DFT results

Calculations on a CoZrHfSi2(010) slab (C2/m, No. 12) (3.8 Å thick layer) with r2SCAN meta-GGA yield a work function Φ of 4.32 eV.
Calculations on Ag4Au3Mg2 (C2/m, No. 12) with r2SCAN meta-GGA yield a volume of 17.3 Å3/atom.